At the DD-RSH-CAM level, substitutional oxygen on the nitrogen site in c-Zr$_{3}$N$_{4}$ in I-43d shows a (1+/0) thermodynamic transition level above the valence band edge of 1.44 eV and a (1+/0) thermodynamic transition level below the conduction band edge of 0.00 eV.